The recoil ejection of TiO from the surface of O-modified TiN(100) (N → 2 O, 1.4 per nm²), initially bare (E_kick = 12.45 eV away from the surface along its normal, on TiO as a whole incl. bridging ligands, single run, 4 Ti-N and 4 O-Ti anchoring bonds, Ti 2.24 Å below the topmost atom, 0.71 nm² cell, 0 K) was studied in r²SCAN molecular dynamics, where its rise of the TiO (at 110.07 fs) equals 3.51 Å, its rise of the TiO (at 145.52 fs) equals 4.01 Å and its rise of the TiO (at 192.21 fs) equals 4.52 Å.